{"formula": "K5H4F", "sg": "R-3m", "case": "+3.6% shear strain between [0001] and [11-20]", "xc": "SevenNet-0 (machine-learned potential)", "lowest optical phonon at the zone centre (negative if imaginary) [cm⁻¹]": 44.47}
{"formula": "KLaTi2O6", "sg": "Imm2", "xc": "GGA-PBEsol", "lowest optical phonon at the zone centre (negative if imaginary) [cm⁻¹]": -83.14, "mean electronic relative permittivity": 6.592, "long-wavelength refractive index (mean over directions)": 2.567}